Q: What does DFT-PBEsol give for tetragonal (P42/nmc) ZrO2 with Nd on 6.25% of the cation sites and compensating vacancies on 1.56% of the O sites (clamped to the polar phase's (111) plane at +2% biaxial strain, in its own lowest orientation, one quasi-random Zr30Nd2O63 cell) (remark: the same calculation in r2SCAN+rVV10 missed its lab check; the tetragonal cell is distorted, and is tetragonal only on average; linear only in small fields)?
A: The mean static relative permittivity at constant strain is 39.0, the clamped out-of-plane static dielectric constant, with the fourfold axis tilted about 55° from the normal is 29.0, the lowest principal low-frequency permittivity at constant strain, electronic plus ionic is 22.5, the intermediate principal clamped static permittivity ε^S is 34.6 and the maximum principal value of the clamped static dielectric tensor (constant strain) is 59.9.

Task: estimate the HSE06 on r2SCAN geometries result for an O atom (bonded to 2 In and 1 Ga; to 3 In and 1 Ga without the defect; 3.00 Å from the defect) at interstitial H (charge -1; as a hydroxyl; nearest metals Ga at 2.3 Å, Ga at 2.4 Å, In at 2.8 Å, In at 3.0 Å and In at 3.1 Å) in non-crystalline In-Ga oxide of metal composition In:Ga = 3:1 (remark: such values missed their lab check; a learned potential made the glass; it may ionize in a larger cell; metals trap two of the electrons, and in HSE06 such forms are almost never as stable as charge +1).
Answer: ¹⁷O quadrupolar coupling constant C_Q 3.35 MHz

Q: What does LAK on r2SCAN geometries give for an O atom (bonded to 5 Zn; to 4 Zn without the defect; 3.32 Å from the defect) at interstitial H (charge -1; as H on metal; nearest metals Zn at 1.6 Å, Zn at 1.8 Å, Zn at 2.2 Å, Zn at 3.3 Å and Zn at 3.3 Å) in non-crystalline In-Zn oxide of metal composition In:Zn = 1:5 (remark: such values missed their lab check; a learned potential made the glass; usually not the lowest form at this charge; includes a lasting rearrangement of the glass)?
A: The ¹⁷O quadrupolar coupling constant C_Q is 2.66 MHz.

Q: What does DFT-HSE06 give for beryllium substituting for gallium adjacent to hafnium substituting for gallium (Be(Ga)–Hf(Ga)) in beta-Ga2O3 (space group No. 12) (charge +1, spin 1/2, on the Ga site with 4 O at a mean 1.84 Å and the Ga site with 6 O at a mean 2.00 Å, about C1 symmetry, nucleus: Hf with 6 O at 2.02 to 2.13 Å, part of the defect, 4.68 Å from the atom with the most spin) (remark: the isotropic part lacks core polarization)?
A: The smallest-magnitude principal value of the ¹⁷⁷Hf hyperfine tensor is -0.01 MHz, the intermediate-magnitude principal value of the ¹⁷⁷Hf hyperfine tensor is 0.01 MHz and the hafnium-177 hyperfine interaction tensor eigenvalue farthest from zero is 0.12 MHz.